Simulation summary

Q: What does HSE06+D3 give for Hf$_2$TiSe$_6$ (space group R-3, no. 148)?
A: The average volume per atom is 24.4 A^3/atom.

Task: estimate the GGA-PBEsol result for SrCuTeO$_6$ (space group P-31c, no. 163).
Answer: average volume per atom 13.5 A^3/atom

Q: What does r²SCAN give for YScNb$_3$C$_4$ (space group Cm, no. 8) ((001) plane strained biaxially by +2.4%)?
A: The maximum distance from Sc to its first-shell neighbors is 2.439 Å and the lattice strain perpendicular to the (001) planes is -1.254 %.

Task: estimate the B3LYP result for AgScS$_2$ (space group P3m1, no. 156).
Answer: elastic modulus C$_{33}$ 112.0 GPa, elastic modulus C$_{44}$ 16.87 GPa, Poisson's ratio (Voigt–Reuss–Hill average) 0.326, polycrystalline longitudinal sound velocity 4.878 km s⁻¹, speed of sound (shear waves, polycrystal) 2.481 km s⁻¹ and Debye temperature derived from elastic moduli 295.4 K